First-principles data

| compound | method | avg. NN distance at the C site (3 neighbors) [Å] |
|---|---|---|
| monoclinic BaCO3 | DFT (r2SCAN) | 1.294 |